First-principles data

DFT-PBEsol run on Hf3CN2 in Immm finished: θD from the mean sound velocity = 538.2 K
DFT-r2SCAN run on CsBrF2 in R-3m, (0001) plane strained biaxially by -0.75% finished: static k value = 7
DFT-PBEsol run on BaCuIn in P-6m2 finished: θD from the mean sound velocity = 149.2 K
rVV10 run on Ge2Bi2Se5 in R3m finished: C44 = 7.78 GPa, Poisson's ratio (Voigt–Reuss–Hill average) = 0.334
DFT-PBEsol run on CuBSSe in I212121 (remark: doubtful: two programs disagree under PBEsol) finished: electron band mass = 0.39 m_0
rVV10 run on 1T-PdSe2 in P-3m1 finished: density of electronic states g(E) within roughly 0.4 eV on either side of the Fermi level = 0.433 states/eV per atom
DFT-r2SCAN run on Rb2PdBr6 in Fm-3m, on the lattice of Rb2PdCl6 finished: mean NN distance = 2.695 Å, avg. 1NN shell distance (Br site) = 2.461 Å
DFT-PBEsol run on Mn2Ge in P63/mmc, (0001) plane strained biaxially by +1% finished: density of electronic states g(E) within roughly 0.2 eV on either side of the Fermi level = 0.927 states/eV per atom, spin polarization near EF = -17.26 %, highest spin magnetic moment among all atomic sites = 2.256 Bohr magnetons, energy relative to the unstrained structure = 3.173 meV per atom, average in-plane stress (σxx + σyy)/2 (tensile > 0) = 4.269 GPa
DFT-r2SCAN run on CsInW2O8 in P-3m1, (10-10) plane strained biaxially by -1% finished: static k value = 5
DFT (LDA) run on Ca6S5Se in C2/m, -2% [100] uniaxial strain finished: atomic volume = 22 Å3/atom
DFT-HSE06 run on KNaLiAs in R3m finished: theoretical Eg^dir = 0.585 eV
DFT-r2SCAN run on RbAuSeO2 in C2/c (remark: without LO-TO splitting) finished: highest phonon wavenumber at q = 0 (without LO–TO splitting) = 657 1/cm
DFT-r2SCAN run on Sc2Se3 in Pnma finished: lowest zone-center optical phonon frequency (negative if imaginary) = 59.07 1/cm
DFT-HSE06 run on HfZr2Ru3 in P4/mmm finished: atomic volume = 17 Å3/atom
DFT-PBEsol run on Be3Cd3Se2Te4 in P3m1 finished: atomic volume = 26 Å3/atom
SevenNet-l3i5 (machine-learned potential) run on Sr2PtH4 in I4/mmm, (001) plane strained biaxially by -1% finished: atomic volume = 15 Å3/atom
SG4 run on LaSn2 in P-3m1 finished: atomic volume = 29 Å3/atom
r2SCAN+D3(BJ) run on CuNbO3 in C2/m (remark: doubtful) finished: orientationally averaged electronic relative permittivity εr,∞ = 5.780, directionally averaged long-wavelength refractive index = 2.404
r2SCAN+rVV10 run on ZnZrO3 in R-3 finished: formation energy from the elements = -2.8 eV per atom
DFT-PBEsol run on IrPtNi2Si2 in P4mm finished: C33 = 414.1 GPa, C44 = 79.86 GPa, Poisson's ratio (Voigt–Reuss–Hill average) = 0.358, polycrystalline P-wave velocity = 5.314 km s⁻¹, vt (polycrystal) = 2.502 km s⁻¹, θD from the mean sound velocity = 363.0 K
DFT-r2SCAN run on LiCdPSe4 in I-4 finished: atomic volume = 27 Å3/atom
rVV10 run on 3R-WS2 in R3m finished: lowest zone-center optical phonon frequency (negative if imaginary) = 280.4 1/cm
r2SCAN+D3(BJ) run on beta-GaS in P63/mmc finished: a = 3.577 Å, cell parameter along the c axis = 15.48 Å, ρ = 3.942 g/cm³, mean NN distance = 2.326 Å, smallest first-neighbour distance of gallium = 2.326 Å, longest Ga–neighbour distance in the first coordination sphere = 2.433 Å; vs experimental value: a = 3.585, c = 15.5 Å (hP8), density = 3.75 g/cm³ (hexagonal)
DFT-HSE06 run on Cs2MgI2Cl2 in I4/mmm, -1.5% [100] uniaxial strain finished: theoretical Eg^dir = 4.483 eV, energy relative to the unstrained structure = 0.475 meV per atom, applied uniaxial stress (σ > 0 for tension) = -0.271 GPa